DFT results

compound; case; method; remark; result
gas-phase ligand exchange between TaCl5 and AlI3 to form TaCl4I and AlClI2; -; ωB97X-D3(BJ); -; "Ta-Cl distance (reacting bond in the first reactant) 2.27 Å; Ta-Cl Mayer bond order (reacting bond in the first reactant) 1.22; Hirshfeld charge on the Ta in the first reactant 0.61 e; Al-I distance (reacting bond in the second reactant) 2.43 Å; Al-I Mayer bond order (reacting bond in the second reactant) 1.29; Hirshfeld charge on the Al in the second reactant 0.35 e"
an intermediate of the gas-phase ligand exchange Ta(CH3)3Cl2 + BH3 → TaH(CH3)3Cl + BH2Cl; singlet, with both the old and the new bonds; ωB97X-D3(BJ); -; "Ta-Cl distance (bond that the reaction breaks) 2.69 Å; Ta-Cl Mayer bond order (bond that the reaction breaks) 0.35; B-H distance (bond that the reaction breaks) 1.26 Å; B-H Mayer bond order (bond that the reaction breaks) 0.66; Ta-H distance (bond that the reaction forms) 2.03 Å; Ta-H Mayer bond order (bond that the reaction forms) 0.28"
gaseous TaCl(NMe2)⁻; triplet, anion of: chloro(dimethylamido)tantalum; ωB97X-D3(BJ); a ground state's spin is unsure; "Ta-Cl distance 2.382 Å; Ta-N distance 2.022 Å; Cl-Ta-N angle 159 degrees"
gaseous TaCl3; name: tantalum trichloride; ωB97X-D3(BJ); a ground state's spin is unsure; "Ta-Cl distance (center to ligand) 2.258 Å; smallest Cl-Ta-Cl angle 117 degrees; largest Cl-Ta-Cl angle 122 degrees"
protolysis reaction TaCl5(g) + (CH3)3CNH2(g) → Ta((CH3)3CNH)Cl4(g) + HCl(g); -; ωB97X-D3(BJ); -; "Ta-Cl distance (reacting bond in the first reactant) 2.27 Å; Ta-Cl Mayer bond order (reacting bond in the first reactant) 1.22; Hirshfeld charge on the Ta in the first reactant 0.61 e; H-N distance (reacting bond in the second reactant) 1.02 Å; H-N Mayer bond order (reacting bond in the second reactant) 0.99"
the product complex of the gas-phase ligand exchange TaCl5 + AlH3 → TaHCl4 + AlH2Cl; singlet; ωB97X-D3(BJ); -; "Ta-Cl distance (bond that the reaction breaks) 4.45 Å; Ta-Cl Mayer bond order (bond that the reaction breaks) 0.00; Al-H distance (bond that the reaction breaks) 2.43 Å; Al-H Mayer bond order (bond that the reaction breaks) 0.04; Ta-H distance (bond that the reaction forms) 1.75 Å; Ta-H Mayer bond order (bond that the reaction forms) 0.90"